With PET-OMat-S (machine-learned potential), we obtain for ZrTi3Co2Si2 (Pm) a K0 of 147 GPa.

Calculations on Na₄GaCl₅ (No. 12) with PET-OMat-S (machine-learned potential) yield a K0 of 22 GPa.

Calculations on ordered ZnSe₀.₁₂₅Te₀.₈₇₅ (No. 25) with PBEsol yield a K0 of 52 GPa.

Calculations on MoAu₃ (No. 139) with SevenNet-0 (machine-learned potential) yield a K0 of 168 GPa.

With PBEsol, we obtain for AgPO₃ (No. 148) a K0 of 145 GPa.

With PBEsol, we obtain for Ca₂Cu₂Zn (No. 71) a K0 of 52 GPa.

Calculations on Ag₇Al₃ (No. 12) with SevenNet-l3i5 (machine-learned potential) yield a K0 of 90 GPa.

With PBEsol, we obtain for CaZrWO₆ (No. 149) a K0 of 107 GPa.

Calculations on CoPt₄Cu₃ (No. 139) with PBEsol yield a K0 of 231 GPa.

Calculations on CuCoP₂O₇ (No. 5) with SevenNet-0 (machine-learned potential) yield a K0 of 85 GPa.

With PBEsol, we obtain for Ti5NbIr6 (Immm) (on the lattice of Ti5NbCo6) a K0 of 465 GPa.

With PBEsol, we obtain for HfCr₄Al₃ (No. 123) a K0 of 135 GPa.